| formula | symmetry | system | theory | result |
|---|---|---|---|---|
| CuPt-ordered GaP0.5As0.5 | R3m | biaxially strained by +2% in the (0001) plane, cell otherwise fixed | PBEsol | average nearest-neighbor distance 2.405 Å; shortest Ga nearest-neighbour distance 2.370 Å; maximum distance from Ga to its first-shell neighbors 2.465 Å |
| V2W2Se7Te | P3m1 | on the lattice of Ta2W2Se7Te | PBE+D3(BJ) | average nearest-neighbor distance 2.543 Å; average distance from the V site to its 6 nearest neighbors 2.508 Å |
| Ti2CN | R-3m | [0001], [11-20] shear strain component = +6.75% | r2SCAN | average nearest-neighbor distance 2.076 Å; shortest C nearest-neighbour distance 2.092 Å; maximum distance from C to its first-shell neighbors 2.170 Å |
| CrGaF5 | Immm | +4.5% biaxial strain in the (010) plane, other dimensions held | PBEsol | average nearest-neighbor distance 1.943 Å; shortest Ga nearest-neighbour distance 1.887 Å; maximum distance from Ga to its first-shell neighbors 1.988 Å |
| Ta2O5 | Pmmn | on the lattice of V2O5 | r2SCAN | average nearest-neighbor distance 1.824 Å; average distance from the Ta site to its 5 nearest neighbors 1.916 Å |
| Hf2WPtSi4 | Pm | with the lattice vectors of Ti2WPtSi4 | PBE | average nearest-neighbor distance 2.465 Å; mean first-shell distance ⟨R⟩ for the Hf site 2.781 Å |
| K2NiF4 | I4/mmm | [100], [001] shear strain component = +2.25% | PBEsol | average nearest-neighbor distance 2.169 Å; shortest Ni nearest-neighbour distance 1.988 Å; maximum distance from Ni to its first-shell neighbors 1.992 Å |
| ordered Sn0.5Ge0.25Si0.25 | Pmm2 | biaxially strained by +1.5% in the (100) plane, cell otherwise fixed | r2SCAN | average nearest-neighbor distance 2.583 Å; shortest Ge nearest-neighbour distance 2.508 Å; maximum distance from Ge to its first-shell neighbors 2.677 Å |
| Rb3BiSbCl9 | P3m1 | with the lattice vectors of Cs3BiSbCl9 | PBE | average nearest-neighbor distance 2.847 Å; average distance from the Rb site to its 12 nearest neighbors 3.933 Å |
| Cu3PS4 | Pm | +1.6% biaxial strain in the (001) plane, other dimensions held | r2SCAN | average nearest-neighbor distance 2.187 Å; shortest Cu nearest-neighbour distance 2.231 Å; maximum distance from Cu to its first-shell neighbors 2.399 Å |
| CoGe | P213 | on the lattice of CoSi | PBE | average nearest-neighbor distance 2.319 Å; average distance from the Ge site to its 13 nearest neighbors 2.545 Å |
| NaYbSe2 | R-3m | -3% [1-100] uniaxial strain, lateral dimensions fixed | PBE | average nearest-neighbor distance 2.839 Å; shortest Yb nearest-neighbour distance 2.798 Å; maximum distance from Yb to its first-shell neighbors 2.827 Å |